DFT results

[optB86b-vdW] Pd2NiTi (space group No. 123), at 6 GPa: V/N = 13.3 Å³/atom
[AM05] Sc2SnSe (space group R-3m): near-Fermi-level density of states (DOS, window half-width ≈ 0.2 eV) = 0.684 states/eV per atom, average band velocity magnitude at EF = 3.378 10⁵ m/s
[rev-vdW-DF2] SrCu2Te2 (space group I4/mmm) (remark: doubtful: the cell is unstable against strain in DFT): C11 = 102.0 GPa, C12 = 10.48 GPa, C13 = 35.51 GPa, C33 = 95.22 GPa, C44 = -35.84 GPa
[HSE] ZnKP (space group No. 194): lowest q = 0 optical phonon frequency ν_opt (minus sign if imaginary) = 57.34 cm-1
[r2SCAN+rVV10] ZrWS2Se2 (space group No. 156), +1.6% biaxial strain in the (0001) plane: V/N = 22.1 Å³/atom
[TASK] ordered Cs0.2K0.8H (space group No. 12): mh* (harmonic average over directions) = 2.108 m₀
[vdW-DF2] SnBa2 (space group No. 139): near-Fermi-level density of states (DOS, window half-width ≈ 0.2 eV) = 1.228 states/eV per atom, average band velocity magnitude at EF = 3.564 10⁵ m/s
[GAM] AuNiAg4 (space group No. 123): near-Fermi-level density of states (DOS, window half-width ≈ 0.2 eV) = 0.509 states/eV per atom
[GGA-PBEsol] Ba2V3O9 (space group P21), +2.25% uniaxial strain along [001] (remark: without LO-TO splitting): highest Γ-point phonon frequency = 906 cm-1
[PET-OMat-S+D3(BJ) (machine-learned potential)] magnesium indium sulfide (space group No. 121): lowest q = 0 optical phonon frequency ν_opt (minus sign if imaginary) = 75.96 cm-1
[GGA-PBEsol] polar orthorhombic zirconium oxide, -1% biaxial strain in the (010) plane: calculated energy band gap = 3.89 eV; vs experiment: ZrO2 (phase not stated): band gap = 5.8 eV (gate oxide)
[r²SCAN] Hg2Cd2SeS2Te (space group No. 6): E_f = -0.47 eV per atom
[HSE] RbYIn2Br6 (space group R3): calculated energy band gap = 3.73 eV
[SevenNet-l3i5 (machine-learned potential)] Ti3Pb2O8 (space group No. 12): E_f = -2.48 eV per atom
[PET-OMat-S (machine-learned potential)] CrTa3 (space group No. 123), +1% biaxial strain in the (100) plane: strain energy = 2.313 meV/atom, average in-plane stress (σxx + σyy)/2 (tensile > 0) = 2.262 GPa
[HSEsol] PbGe3Si6 (space group No. 44): calculated energy band gap = 0.30 eV
[PET-OMat-S (machine-learned potential)] CsK2Au3 (space group P4/mmm): lowest q = 0 optical phonon frequency ν_opt (minus sign if imaginary) = 26.56 cm-1
[LC-ωPBE] Sr3Ra3S2O4 (space group No. 2): calculated Eg (direct) = 8.470 eV
[HSE12] GaPtTiSc (space group No. 99): V/N = 16.6 Å³/atom
[r2SCAN+SOC] Zr2N (space group No. 164): V/N = 16.4 Å³/atom
[GGA-PBEsol] InYSe2 (space group No. 160): GH = 21.14 GPa, Hill Young's modulus EH = 54.17 GPa, C11 = 66.28 GPa, C12 = 23.92 GPa, C13 = 27.80 GPa
[vdW-DF2] TlNaS (space group No. 129): V/N = 27.7 Å³/atom
[r²SCAN] BiPbCu (space group No. 216): lowest q = 0 optical phonon frequency ν_opt (minus sign if imaginary) = 55.65 cm-1
[HSE] SnNi4Ag (space group No. 216), on the lattice of AgCu4Sn (remark: without LO-TO splitting): highest Γ-point phonon frequency = 268 cm-1